Calculated properties

Q: What does LAK give for Y3Pt2Ga9 (Immm) (crystal structure from r²SCAN, cell edges a, b, c in order of increasing length)?
A: The Sharvin conductance per unit area through the (111) plane is 0.411 ×10¹⁵ S/m².